Compound; Space group; Case; Functional; Remark; Result
HfSnO2Se2; Cmmm, orthorhombic; under an applied pressure of 16 GPa; PBEsol; -; calculated band gap 0.00 eV
Al4P3As; Cm; -2.4% uniaxial strain along [010]; HSE06@PBE; -; calculated band gap 1.93 eV
MgInAlO4 (magnesium indium aluminum oxide); R3m, rhombohedral; -; MACE-MPA-0 (machine-learned potential); -; bulk modulus 154 GPa
MgB2TiO6; R-3, rhombohedral; -; PBEsol; -; static dielectric constant 15.4
Pb2ZrTaO6 (lead zirconium tantalum oxide); Fm-3m, cubic; -; MACE-MPA-0 (machine-learned potential); -; lowest optical phonon at the zone centre (negative if imaginary) -111.5 cm⁻¹
Sr2HfTiO6; Amm2; -; PBE; doubtful; volume 13.5 Å³ per atom
Hf2Ta3NbC6 (hafnium tantalum niobium carbide); Cm, monoclinic; -; optB88-vdW; -; calculated band gap 0.00 eV
barium indium niobate; P4/mmm, tetragonal; -; r2SCAN; -; formation energy -2.84 eV per atom
In3BP4; R3m, rhombohedral; -; PET-OMAD-S (machine-learned potential); -; lowest optical phonon at the zone centre (negative if imaginary) 41.98 cm⁻¹
SnAl2HfO6 (tin aluminum hafnium oxide); P4/mmm, tetragonal; -; PBE; -; "lowest optical phonon at the zone centre (negative if imaginary) -221.4 cm⁻¹; mean electronic relative permittivity 6.788; long-wavelength refractive index (mean over directions) 2.605; birefringence (extraordinary less ordinary index) -0.177"
intermetallic Li2TlPb; Fm-3m, cubic; -; r2SCAN; -; "shear modulus (Hill average) 11.72 GPa; Young's modulus (Hill average) 31.47 GPa; elastic constant C11 39.78 GPa; elastic constant C12 30.19 GPa; elastic constant C44 20.98 GPa; Poisson's ratio (Hill average) 0.343"
intermetallic KMgBi; P4/nmm, tetragonal; sheared by +2.25% between the [100] and [001] axes; PBE+D3; without LO-TO splitting; highest zone-center phonon frequency 257 cm⁻¹
cupric sulfide; P42/mmc, tetragonal; (001) plane strained biaxially by +3%; PET-MAD-S 1.6 (machine-learned potential); -; "energy relative to the unstrained cell 10.06 meV/atom; mean in-plane stress, positive in tension 2.929 GPa"
HfTiSi2 (hafnium titanium silicide); P21/m, monoclinic; sheared by +2.25% between the [010] and [100] axes; CHGNet 0.3.0 (machine-learned potential); -; "energy relative to the unstrained cell 1.045 meV/atom; shear stress 0.925 GPa"
ScInSi2O7; C2, monoclinic; -; PBEsol; -; hole mass (harmonic mean over directions) 2.252 m_e
vanadium(IV) oxide; Pnma, orthorhombic; -; PBEsol+U; -; largest spin moment on one atom 1.058 μB
Cd3ZnSe3Te; P3m1, trigonal; -; PBEsol; -; mean electron effective mass 0.06 electron masses
MnFePd2; Pmmm; -; PBEsol; -; "density 9.963 g/cm³; mean distance to the nearest neighbour 2.646 Å; lattice constant a 2.721 Å; lattice constant b 3.649 Å; lattice constant c 5.432 Å; mean distance from the Pd site to its 12 nearest neighbours 2.673 Å"
YScInN3 (yttrium scandium indium nitride); I4mm, tetragonal; -; PBE; -; lowest optical phonon at the zone centre (negative if imaginary) 96.83 cm⁻¹
intermetallic OsRuAl4; C2/m, monoclinic; sheared by +3.6% between the [010] and [100] axes; PET-MAD-S 1.6 (machine-learned potential); without LO-TO splitting; highest zone-center phonon frequency 461 cm⁻¹
NaBaZrBiO6; F-43m, cubic; -; PBEsol; -; mean electron effective mass 0.34 electron masses
Mg3ZnS4 (magnesium zinc sulfide); Cm, monoclinic; -; PBE; -; static dielectric constant 7.5
Sc3GaAl2N6 (scandium gallium aluminum nitride); Amm2, orthorhombic; -; PBEsol; -; volume 11.7 Å³ per atom
MgHgO2 (magnesium mercury oxide); Amm2, orthorhombic; -; MACE-MPA-0 (machine-learned potential); -; "shear modulus (Hill average) 32.51 GPa; Young's modulus (Hill average) 86.74 GPa"